Crystal; Space group; Case; Method; Result
Ti2Ge; I4/mmm; Pb-for-Ge substitution (PbGe), 1 out of 10; r2SCAN; DOS within ~0.4 eV of EF 0.941 states/eV per atom
Ge4C; R-3m; Sb-for-Ge substitution (SbGe) (site 3 of 4), 1 out of 24; r2SCAN; DOS within ~0.4 eV of EF 0.143 states/eV per atom
In4GaAlSb6; C2; Cd substituting for In (site 2 of 4), 1 in 12; LDA; DOS within ~0.4 eV of EF 0.401 states/eV per atom
Fe2NiGa; P4/mmm; -; r2SCAN; "DOS within ~0.4 eV of EF 0.598 states/eV per atom; spin polarisation of the electronic states near the Fermi level -51.75 %; largest atomic spin magnetic moment 2.662 μ_B"